Within HSE06@PBE, a sheet of BiSbI6 (R3) (1 layer) is found to have an E_vac − E_CBM of 3.66 eV.